HfCo2Au (space group P4/mmm, no. 123), 197Au Mössbauer resonance
functional: DFT-r2SCAN
quadrupole splitting (Au): 0.04 mm/s
field gradient Vzz (Au): 0.37 ×10²¹ V/m²
field gradient's asymmetry (Au): 0.00